harmonic transition-state theory on optB88-vdW//rev-vdW-DF2 run on the reaction RhCl(CO)2* → Rh(CO)2* + Cl* on Rh(111) precovered with 3.0 Cl per nm², 1.01 nm² cell (remark: the same calculation in rev-vdW-DF2 missed its lab check on clean surfaces' barriers; may be too fast, as any rise to the separated fragments isn't counted) finished: log10(kf/s⁻¹) at 200 °C = 7.9, log10(kf/s⁻¹) at 300 °C = 8.7, log10(kf/s⁻¹) at 400 °C = 9.3, base-10 logarithm of the reaction probability per incident gas molecule at 300 °C, if not blocked by the layer = 0.0
harmonic transition-state theory on rev-vdW-DF2 run on reaction Ir(Me-amd)* + H* → Ir* + HMe-amd* on Ir(111), HMe-amd: N,N'-dimethylacetamidine, Me-amd: N,N'-dimethylacetamidinate (remark: this method missed its lab check on barriers; the saddle is only one stage's, and another may be higher; DFT didn't follow the whole path) finished: log10 k_fwd (s⁻¹ per site, unit coverages) at 200 °C = -2.9, log10 k_fwd (s⁻¹ per site, unit coverages) at 300 °C = -0.5, log10 k_fwd (s⁻¹ per site, unit coverages) at 400 °C = 1.2, log10 kb (s⁻¹ per site, unit coverages) at 300 °C = 7.2
harmonic transition-state theory on RPBE//rev-vdW-DF2 run on breakdown of Al(CH3)3Br already adsorbed on tungsten (110) into Al(CH3)2Br* and CH3* (remark: a bond is so stretched that an adsorbate may be little more than its pieces; a reactant or product has no intact minimum) finished: log10(kf/s⁻¹) at 200 °C = 12.4, log10(kf/s⁻¹) at 300 °C = 12.5, log10(kf/s⁻¹) at 400 °C = 12.5
harmonic transition-state theory on RPBE//rev-vdW-DF2 run on the reaction CpH* → (Cp)* + H* on Sc/Si-terminated ScSi(010) (axes c < a < b) finished: log10(kf/s⁻¹) at 200 °C = 12.1, log10(kf/s⁻¹) at 300 °C = 12.3, log10(kf/s⁻¹) at 400 °C = 12.4, log10 kb (s⁻¹ per site, unit coverages) at 300 °C = 1.5, log10 of the fraction of gas-phase collisions with the surface that lead to reaction at 300 °C = -1.9
harmonic transition-state theory on optB88-vdW//rev-vdW-DF2 run on reaction Al(C2H5)(Cp)* → Al(Cp)* + C2H5* on Al-terminated Al3Ta(110) (remark: the same calculation in rev-vdW-DF2 missed its lab check on barriers; no saddle was found on the path) finished: log10(kf/s⁻¹) at 200 °C = 10.6, log10(kf/s⁻¹) at 300 °C = 11.0, log10(kf/s⁻¹) at 400 °C = 11.4, log10 kb (s⁻¹ per site, unit coverages) at 300 °C = 11.5
harmonic transition-state theory on r2SCAN+rVV10//rev-vdW-DF2 run on the reaction BH3* + Br* → BH2* + HBr* on Mo(110) precovered with 6.2 Br per nm², 1.12 nm² cell (remark: the same calculation in rev-vdW-DF2 missed its lab check on clean surfaces' barriers; the barrier may be too high, as the path starts above the reactants' lowest state) finished: log10 k_fwd (s⁻¹ per site, unit coverages) at 200 °C = -14.9, log10 k_fwd (s⁻¹ per site, unit coverages) at 300 °C = -9.9, log10 k_fwd (s⁻¹ per site, unit coverages) at 400 °C = -6.3, log10 kb (s⁻¹ per site, unit coverages) at 300 °C = 6.6
harmonic transition-state theory on rev-vdW-DF2 run on reaction of adsorbed cyclo[C(CHCH2)CHCHCHCHCH] with adsorbed O to adsorbed cyclo[C(CHCH)CHCHCHCHCH] and OH on Ru(0001) (remark: this method missed its lab check on barriers) finished: log10 k_fwd (s⁻¹ per site, unit coverages) at 200 °C = -1.7, log10 k_fwd (s⁻¹ per site, unit coverages) at 300 °C = 0.9, log10 k_fwd (s⁻¹ per site, unit coverages) at 400 °C = 2.7, log10 kb (s⁻¹ per site, unit coverages) at 300 °C = 4.8
harmonic transition-state theory on r2SCAN+rVV10//rev-vdW-DF2 run on the reaction SiH2I* → SiHI* + H* on Si-terminated NbSi2(10-12) (remark: the same calculation in rev-vdW-DF2 missed its lab check on barriers; a bond is so stretched that an adsorbate may be little more than its pieces; further bonds break past the saddle) finished: log10(kf/s⁻¹) at 200 °C = 11.5, log10(kf/s⁻¹) at 300 °C = 11.7, log10(kf/s⁻¹) at 400 °C = 11.9
harmonic transition-state theory on optB88-vdW//rev-vdW-DF2 run on surface reaction Al(CH3CH(CH2)CH3)Br2(ads) → AlBr2(ads) + CH3CH(CH2)CH3(ads) on Al3Sc(111), Al/Sc-terminated (remark: the same calculation in rev-vdW-DF2 missed its lab check on barriers) finished: log10(kf/s⁻¹) at 200 °C = 0.8, log10(kf/s⁻¹) at 300 °C = 2.7, log10(kf/s⁻¹) at 400 °C = 4.1, log10 kb (s⁻¹ per site, unit coverages) at 300 °C = 6.8, log10 of the fraction of gas-phase collisions with the surface that lead to reaction at 300 °C = 0.0
harmonic transition-state theory on RPBE//rev-vdW-DF2 run on cyclo[CH(SiI3)CHCHCHCH]* → Cp(ads) + SiI3* on the Si-terminated (111) surface of NiSi2 (remark: a lower path, on which other bonds change too, may exist) finished: log10(kf/s⁻¹) at 200 °C = 0.5, log10(kf/s⁻¹) at 300 °C = 3.0, log10(kf/s⁻¹) at 400 °C = 4.8, log10 kb (s⁻¹ per site, unit coverages) at 300 °C = -2.1, log10 of the fraction of gas-phase collisions with the surface that lead to reaction at 300 °C = -16.4
harmonic transition-state theory on r2SCAN+rVV10//rev-vdW-DF2 run on SiH3N(C(CH3)(NCH3))(CH3)* → SiH2N(C(CH3)(NCH3))(CH3)* + H* on the Cu(111) surface (remark: the same calculation in rev-vdW-DF2 missed its lab check on barriers; it probably has a faster way to split) finished: log10(kf/s⁻¹) at 200 °C = 13.0, log10(kf/s⁻¹) at 300 °C = 13.1, log10(kf/s⁻¹) at 400 °C = 13.1, log10 kb (s⁻¹ per site, unit coverages) at 300 °C = 7.3, log10 of the fraction of gas-phase collisions with the surface that lead to reaction at 300 °C = 0.0
harmonic transition-state theory on r2SCAN+rVV10//rev-vdW-DF2 run on reaction Co(Me-amd)2* + O* → Co(CH3NC(CH3)NCH2)(Me-amd)* + OH* on Co(0001), Me-amd: N,N'-dimethylacetamidinate (remark: the same calculation in rev-vdW-DF2 missed its lab check on barriers; its magnetic state may differ from rev-vdW-DF2's) finished: log10 k_fwd (s⁻¹ per site, unit coverages) at 200 °C = 4.2, log10 k_fwd (s⁻¹ per site, unit coverages) at 300 °C = 5.8, log10 k_fwd (s⁻¹ per site, unit coverages) at 400 °C = 7.0, log10 kb (s⁻¹ per site, unit coverages) at 300 °C = 7.7